Simulation summary

strontium titanium ruthenium oxide Sr₂TiRuO₆ (P4/mmm)
functional: revPBE
remark: doubtful
net magnetic moment μ: 0.06 μ_B/atom

CrNbO₄ (chromium niobate) (Cmmm)
functional: DFT-PBE
net magnetic moment μ: 0.50 μ_B/atom

potassium magnesium iron fluoride K₂MgFeF₆ (C2/m)
functional: DFT-PBE
net magnetic moment μ: 0.40 μ_B/atom

γ′-Fe4C (Pm-3m), +0.8% uniaxial strain along [110]
functional: DFT-PBEsol
net magnetic moment μ: 1.60 μ_B/atom

L12 Fe₃Ga
functional: DFT-PBE
net magnetic moment μ: 1.75 μ_B/atom

Mn3OF5 (P-1), +4.5% biaxial strain in the (001) plane
functional: DFT-PBE
remark: not the ground state
net magnetic moment μ: 1.56 μ_B/atom

manganese cobalt platinum oxide MnCoPt₂O₆ (Cmmm)
functional: DFT-r2SCAN
net magnetic moment μ: 0.00 μ_B/atom

MnCr2O4 (I41md)
functional: HSEsol
net magnetic moment μ: 0.00 μ_B/atom
experimental value: MnCr2O4 (spinel, Fd-3m): saturation moment per atom = 0.171 μB (4 K)

Co₂Ge (dicobalt germanide) (Pnma), +1% biaxial strain in the (010) plane
functional: DFT-PBEsol
net magnetic moment μ: 0.27 μ_B/atom

cadmium cobalt oxide CdCo₃O₄ (P4̄m2)
functional: DFT-PBE
remark: not the ground state
net magnetic moment μ: 1.08 μ_B/atom

titanium bismuth ruthenium oxide TiBiRu₂O₆ (R3), +3% biaxial strain in the (11-20) plane
functional: DFT-PBEsol
net magnetic moment μ: 0.09 μ_B/atom

magnesium copper oxide MgCuO₂ (Cm)
functional: DFT-PBE
net magnetic moment μ: 0.22 μ_B/atom

SbFe3O6 (R3)
functional: revPBE
net magnetic moment μ: 0.39 μ_B/atom

L12 Pt3Mn (Pm-3m), spins ferromagnetic
functional: DFT (LDA)
net magnetic moment μ: 1.02 μ_B/atom
experimental value: Pt3Mn (Cu3Au type, Pm-3m): saturation moment per atom = 1.01 μB (0 K, ordered state)

Be15Ta6Ni8 (Fm-3m)
functional: DFT-PBE
net magnetic moment μ: 0.00 μ_B/atom

cesium manganese phosphide CsMn₂P₂ (I4/mmm), spins ferromagnetic
functional: DFT-PBEsol
net magnetic moment μ: 0.71 μ_B/atom

intermetallic ScTaMnCo (P4mm)
functional: DFT-PBEsol
net magnetic moment μ: 0.00 μ_B/atom

cobalt bismuth sulfide Co₃Bi₂S₂ (C2/m)
functional: DFT-PBE
net magnetic moment μ: 0.14 μ_B/atom

CrAs (Pnma)
functional: DFT (LDA)
net magnetic moment μ: 0.00 μ_B/atom
experimental value: CrAs (zincblende, F-43m): saturation moment per atom = 1.5 μB (film, 300 K, epitaxial on GaAs(001), field in plane, SQUID magnetometry)

TiMnO4 (Pmn21)
functional: DFT-r2SCAN
remark: not the ground state
net magnetic moment μ: 0.50 μ_B/atom

gadolinium copper manganese phosphide Gd₂Cu₉Mn₃P₇ (Pm)
functional: PBE+U
net magnetic moment μ: 0.46 μ_B/atom

intermetallic MnFe₂ (P3̄m1), +1.5% biaxial strain in the (10-10) plane, other dimensions held
functional: revTPSS
net magnetic moment μ: 1.81 μ_B/atom

vanadium oxide V₃O₄ (Fd3̄m)
functional: rev-vdW-DF2
net magnetic moment μ: 0.59 μ_B/atom

B2 NiMn (Pm3̄m), at 4 GPa
functional: revPBE
net magnetic moment μ: 2.15 μ_B/atom